formula & system & functional & remark & result \\
\hline
TiN(100) (clean surface) & Cl atom (bonded to Ti of the surface) of reacted SiH3Cl (split into SiH3 (on N and Ti) and Cl (on Ti)), adsorbed at an areal density of 0.86/nm² & RPBE ΔSCF on r²SCAN+rVV10 geometries & its lab check passed, but had no case like this; other products may be lower & core-level Cl 2p3/2 binding energy (from the Fermi level, calibrated to one measured line) 198.71 eV \\
hydroxylated α-Al2O3(0001), with 15.3 bridging OH per nm² & Cl atom (in Cl2OV; bonded to V; accepting an H bond from O; Cl-V 2.29 Å) of the adsorbed product of the step O-H* + VOCl3 → O-VOCl2* + HCl, coverage 0.73 per nm² & PBEsol ΔSCF on r²SCAN+rVV10 geometries & its lab check passed, but had no case like this; the product may have lower forms & core-level Cl 2p3/2 binding energy (from the vacuum level of the adsorbate-free surface, calibrated to one measured line) 202.19 eV \\
Ge(100)-2×1 surface saturated with H–Ge–Ge–OH dimers, all oriented the same way within a row & Cl atom (in Cl3Zr; bonded to Zr; one of 3 alike) of the adsorbed product of the step O-H* + ZrCl4 → O-ZrCl3* + HCl, adsorbed at an areal density of 0.78/nm² & HSE06 ΔSCF on r²SCAN+rVV10 geometries & its lab check passed, but had no case like this; the product may have lower forms & core-level Cl 2p3/2 binding energy (from the vacuum level of the adsorbate-free surface, calibrated to one measured line) 202.91 eV \\
AlN (10-10) face with all top aluminum sites singly occupied by OH and all top nitrogen sites singly occupied by hydrogen & Cl atom (bonded to Ti; one of 4 alike) of intact adsorbed TiCl4, adsorbed at an areal density of 1.08/nm² & PBEsol ΔSCF on r²SCAN+rVV10 geometries & its lab check passed, but had no case like this; the surface is metastable, as it has a lower form & core-level Cl 2p3/2 binding energy (from the vacuum level of the adsorbate-free surface, calibrated to one measured line) 203.00 eV \\